Simulation summary

When the post-reaction complex for the gas-phase ligand metathesis TaH3(CH3O)2 + SiH4 → TaH4(CH3O) + SiH3OCH3 (singlet) is calculated with ωB97X-D3(BJ), the ΔS(298 K, 1 bar) relative to separated reactants is -141.0 J/(mol K), the additional inter-reactant Ta–Si bond distance is 3.14 Å, the Ta–Si Mayer BO (additional inter-reactant bond) is 0.17 and the net Hirshfeld charge on the first reactant moiety is 0.03 e.